{"compound": "antipolar orthorhombic (Pbca) HfO2 with Sm on 18.8% of the cation sites and compensating vacancies on 4.69% of the O sites", "system": "stress-free, one quasi-random Hf26Sm6O61 cell", "method": "r²SCAN+rVV10", "remark": "a more distorted form of the stress-free antipolar phase is lower", "effective coordination number of samarium": 6.9, "average length of bonds to Sm [Å]": 2.360, "effective coordination number of hafnium": 6.5, "average length of bonds to Hf [Å]": 2.126, "effective coordination number of oxygen": 3.3, "average length of bonds to O [Å]": 2.148}